First-principles data

| crystal | case | theory | remark | C_Q (e²qQ/h) of ⁶⁷Zn [MHz] |
|---|---|---|---|---|
| low-density amorphous InGaZnO4 (5.24 g/cm³) | Zn atom (bonded to 4 O at 1.96 to 2.00 Å), quenched sample no. 2, free of defects | r2SCAN with semicore states | such values missed their lab check; a learned potential made the glass | 27.1 |